First-principles data

Compound & Symmetry & Theory & Permittivity at 633 nm (ε1) & Permittivity at 633 nm (ε2) \\
\hline
ordered Mg$_{1.5}$Zn$_{0.5}$In & P4/mmm & r²SCAN & -27 & 31 \\